DFT results

1. amorphous In-Ga-Zn-O (In:Ga:Zn = 1:1:2), O atom (bonded to 1 In and 2 Ga; 1.74 Å from the defect) at interstitial H (charge +1; as a hydroxyl; nearest metals Zn at 2.3 Å, Zn at 2.5 Å, Ga at 2.5 Å, In at 2.9 Å and Ga at 3.0 Å): LAK on r²SCAN geometries (remark: such values missed their lab check; a learned potential made the glass) ¹⁷O quadrupole coupling constant (C_Q) -3.73 MHz
2. pair of neutral Y and Sb atoms in vacuum, lowest electronic state found, the interaction energy over the bare nuclei's repulsion: scalar-relativistic r²SCAN (remark: not checked against measurements) φ(r = 0.3 Å) 0.121, φ(r = 0.35 Å) 0.0972, φ(r = 0.4 Å) 0.0766, φ(r = 0.45 Å) 0.0613, φ(r = 0.5 Å) 0.0502, φ(r = 0.6 Å) 0.0350
3. gas-phase reaction HfI4 + SiF(OH)(OSiH3)2 → Hf(OSiF(OSiH3)2)I3 + HI, second reactant: a molecular model of a silanol beside a fluoride; surface modeled: silica: ωB97M-V//ωB97X-D3(BJ) (remark: not checked against measurements) ΔH$_r$(T = 298 K) -38.5 kJ/mol, Gibbs free energy change for the reaction at 100 °C and 1 bar -20.7 kJ/mol, Gibbs free energy change for the reaction at 200 °C and 1 bar -16.0 kJ/mol, Gibbs free energy change for the reaction at 300 °C and 1 bar -11.5 kJ/mol, Gibbs free energy change for the reaction at 400 °C and 1 bar -7.1 kJ/mol
4. the reaction SiClI* → SiI* + Cl* on Si-terminated ZrSi2(021) (axes c < a < b): rev-vdW-DF2 (remark: the saddle is mainly another motion than the bond's breaking) Cl-Si bond length in the transition state (breaking bond) 2.32 Å, rigid-slab imaginary frequency at the first-order saddle point, given as a positive number 13 cm^-1, q$_{Bader}$(ads) at the TS -0.47 e, change in forward activation energy on including zero-point energy -0.01 eV
5. the gas-phase ion-pair formation e⁻ + AlClBr2 → AlClBr⁺ + Br⁻ + e⁻: B2GP-PLYP-D3(BJ)//ωB97X-D3(BJ) (remark: not checked against measurements) thermochemical onset at 0 K 8.60 eV
6. ZrO2 (P42/nmc), interstitial Ni: HSE06 hybrid DFT Ni–O nearest-neighbour bond length for charge +4 1.82 Å, Ni–O nearest-neighbour bond length for charge +3 1.82 Å, Ni–O nearest-neighbour bond length for charge +2 1.99 Å, Ni–O nearest-neighbour bond length for charge +1 2.00 Å, Ni–O nearest-neighbour bond length for charge 0 1.99 Å
7. alpha-quartz SiO2 (P3221), Nb on Si's site, charge 0, spin 1/2, about C2 symmetry, nucleus: O with 1 Si at 1.61 Å and 1 Nb at 1.89 Å, 1.89 Å from the atom with the most spin, mean of 2 alike: r²SCAN on HSE06 geometries (remark: in a test radical the isotropic part was over 25% off the all-electron value) isotropic hyperfine parameter a for ¹⁷O -2.53 MHz, anisotropic ¹⁷O hyperfine coupling constant b (A∥ = a + 2b) -7.59 MHz
8. Zn_Si at the (112)[1-10] STGB in C11b MoSi$_2$, 2.44 solute atoms per nm²: r2SCAN meta-GGA closest Zn-Si approach 2.24 Å, closest Zn-Mo approach 2.54 Å, Bader charge on the zinc solute -0.07 e, normal expansion relative to the clean grain boundary 0.01 Å
9. interstitial O in a stack of orthorhombic Hf0.5Zr0.5O2 between W(001) electrodes with 6.0 more O per nm², 3.0 Å inside the electrode from interface 1, 7.5×10¹³ per cm²: DFT (PBEsol) (remark: one site in one model; includes a wider rearrangement of the stack; not checked against measurements) E^f at E$_F$ of the metal electrode, vs. O$_2$ molecules -0.34 eV
10. H–Si(100)(2×1) with one Si–H bond per dimer atom, surface Si atom (bonded to 3 Si, and to Ru of the adsorbate; level with the adsorbate-free surface's top heavy atom) beside the adsorbed product of the step Si-H* + Ru(EtCp)(dmpd) → Si-Ru(EtCp)* + Hdmpd (dmpd = 2,4-dimethylpentadienyl), coverage 0.85 per nm²: r²SCAN+rVV10 (remark: the product may have lower forms) shortest Si–Si bond length 2.33 Å, largest bonded Si–Si distance 2.35 Å, Si(surface)-Ru(adsorbate) bond distance 2.41 Å
11. InGaZnO$_4$ (P2/m), N-Si pair (NO–SiGa), Ga and Zn ordered in rows, charge +1, spin 1/2, on the O site with 2 Ga and 2 Zn at a mean 2.03 Å, about C1 symmetry, nucleus: O with 1 Ga at 1.85 Å and 2 Zn at 1.95 to 1.96 Å, 2.67 Å from the atom with the most spin: HSE06 hybrid DFT ¹⁷O principal hyperfine coupling constant (smallest in magnitude) -19.8 MHz, intermediate-magnitude principal value of the ¹⁷O hyperfine tensor -19.9 MHz, ¹⁷O HFC principal value A$_{ii}$ (greatest in magnitude) -52.2 MHz, core-polarization contribution to the ¹⁷O isotropic hyperfine coupling constant 8.70 MHz
12. GaAs (F-43m), B substituting for Ga at the (111) coherent twin boundary, a rotation twin, charge 0: r²SCAN (VASP) (remark: not checked against measurements; no larger than its uncertainty) change in the fault energy per 1% of sites (of the Ga sites, estimated for a dilute random solution) 0.0 mJ/m²
13. clean Si(001)-2×1, calculated in a cell of four dimers, neutral Ga atom on Si's site, 1.18 nm² cell: rev-vdW-DF2//r²SCAN+rVV10 (remark: r2SCAN+rVV10 missed its lab check; may include the trapping of the dopant's carrier) energy change on moving the atom from the ninth layer to the top layer -0.92 eV, energy of the atom in the second layer relative to the ninth layer -0.35 eV, energy of the atom in the third layer between the dimer rows relative to the ninth layer -0.21 eV, segregation energy from layer 9 to layer 3 (beneath a dimer row), negative if favorable -0.38 eV, E(layer 4, between dimer rows) − E(layer 9) -0.03 eV, E$_{seg}$(9→4), site below a dimer row, negative = favourable -0.09 eV
14. Mo/o-Hf$_{0.5}$Zr$_{0.5}$O$_2$/Mo stack in short circuit ((001)-oriented Pca2_1 film, (110)-oriented metal), 8 cation planes thick, ordered alloy, at -2% biaxial strain, bcc Mo strained to fit the film, abrupt single-domain model, polarization counted from cubic fluorite: LDA on r²SCAN+rVV10 geometries (remark: the same calculation in r2SCAN+rVV10 missed its lab check; includes any change in the interface's bonding) change in electron barrier height on polarisation reversal (pointing away from the electrode minus towards it) -0.07 eV
15. indium gallium oxide (amorphous, 1 In per 5 Ga), Ga atom (bonded to 4 O at 1.82 to 1.87 Å) (the higher in coupling of 2 such), defect-free, quenched sample 1: HSE06 on r²SCAN geometries (remark: such values missed their lab check; a learned potential made the glass) C_Q(⁷¹Ga) 7.5 MHz
16. N_O defect in a-In-Zn-O (In/Zn = 1/3), Fermi level at the conduction band minimum, against ½N2 and ½O2: HISS (remark: a learned potential made the glass; not checked against measurements, and a related check on crystals missed) standard deviation of the defect formation energy across sites (q = +1) 0.52 eV, standard deviation of the defect formation energy across sites (q = -1) 0.27 eV
17. the reaction AlBrI2* → AlI2* + Br* on Al-terminated Al3Ta(110): optB88-vdW//rev-vdW-DF2 (remark: this method puts whole depositions too far uphill) ΔE$_{rxn}$ (species adsorbed separately) 0.32 eV
18. Ni(cyclo[CCHCHCHCH])Cp adsorbed on Al/Ni-terminated NiAl(110): rev-vdW-DF2 shortest adsorbate-surface Ni-Ni bond length 2.46 Å, shortest Ni-Al distance (adsorbate Ni, surface Al) 2.68 Å, shortest C-Ni distance (adsorbate C, surface Ni) 1.99 Å, shortest C-Al distance (adsorbate C, surface Al) 2.23 Å, r$_{max}$(Ni–C), adsorbate-internal bonds 2.16 Å, max. C-C bond length (adsorbate) 1.48 Å
19. SiH(NMe2)3 adsorbed on bare TiN(100), coverage 0.86 per nm², intact: vdW-DF2 shortest adsorbate–surface H–Ti distance 1.90 Å
20. gas-phase ion-pair formation e⁻ + Mo(CNMe) → Mo⁺ + CNMe⁻ (as loosely held pieces) + e⁻, CNMe: methyl isocyanide: r²SCAN-D4//ωB97X-D3(BJ) (remark: not checked against measurements; a ground state's spin is unsure) thermochemical onset at 0 K 8.46 eV
21. non-crystalline Ga$_2$O$_3$, O atom (of a hydroxyl; neighbours Ga at 1.85 Å (which has 4 O), Ga at 2.16 Å (5 O); H at 0.985 Å; 0.99 Å from the defect) at an O vacancy holding two H (charge +2; as one H on metal and a hydroxyl; the missing O was bonded to 3 Ga; nearest metals Ga at 1.8 Å, Ga at 1.8 Å, Ga at 2.6 Å, Ga at 3.1 Å and Ga at 3.5 Å): LAK ΔSCF on r²SCAN geometries (remark: a learned potential made the glass; without the cell's charged background, about 0.2 eV higher per unit of positive charge) O 1s core-level shift (CLS) from the mean O binding energy in the pristine film 1.44 eV
22. adatom on Mo(110), reaction Mo* + 4 CO(g) → Mo(CO)4(g) at the added Mo atom (originally bonded to 4 Mo), 1.75 nm² cell: rev-vdW-DF2//r²SCAN+rVV10 (remark: not checked against measurements) overall reaction energy per removed atom -2.39 eV
23. gallium zinc oxide (amorphous, 1 Ga per 5 Zn), defect-free, quenched sample 2: LAK ΔSCF on r²SCAN geometries (remark: such values missed their lab check; a learned potential made the glass) change in the mean core-level separation E$_b$(O 1s) − E$_b$(Ga 2p) compared with the β-Ga$_2$O$_3$ crystal -0.17 eV, change in the average core-level separation E$_b$(O 1s) − E$_b$(Zn 2p) compared with the ZnO crystal -0.32 eV
24. Si dangling-bond defect of the Si_2O≡Si type near the interface of HfO$_2$ on Si(001), 0.6 Å into the Si from interface 2, the lower (001) face of Si against HfO2, total charge 0, reaction: Si-H + H′2 → Si-H′ + HH′: HSE06 hybrid DFT (remark: one path at one site in one model; the reactants have a lower arrangement; the products have a lower arrangement; this method missed its lab check) energy of the final state relative to the initial state 0.30 eV